DFT results

compound	symmetry	case	method	result	experiment
Ba1 O6 Sn1 Sr1 Ti1	Pmm2	-	DFT-PBEsol	ρ_calc 6.199 g/cm^3; avg. NN distance r_NN 2.109 Å; unit cell dimension a 5.650 Å; b-axis length 5.672 Å; unit-cell edge length c 4.075 Å; ⟨d⟩ from the Sn site to its 6 NNs 2.050 Å	-
Sr2SnHfO6 (strontium tin hafnium oxide)	Fm-3m	-	DFT-PBE	ρ_calc 6.736 g/cm^3; avg. NN distance r_NN 2.232 Å; unit cell dimension a 8.245 Å; ⟨d⟩ from the Sr site to its 3 NNs 2.915 Å	-
cubic Y2O3	Ia-3	-0.5% biaxial strain in the (001) plane	DFT-PBE	ρ_calc 4.980 g/cm^3; avg. NN distance r_NN 2.258 Å; shortest O–neighbor distance in the first coordination shell 2.254 Å; d_max from O to its first coordination shell 2.345 Å; strain perpendicular to the (001) plane 0.486 %	unstrained Y2O3 (bcc, Ia-3): density 5.03 g/cm³
Na3AlGeSe	Ima2	-	DFT-PBEsol	ρ_calc 2.758 g/cm^3; avg. NN distance r_NN 2.746 Å; unit cell dimension a 6.121 Å; b-axis length 13.73 Å; unit-cell edge length c 7.093 Å; ⟨d⟩ from the Ge site to its 2 NNs 2.500 Å	-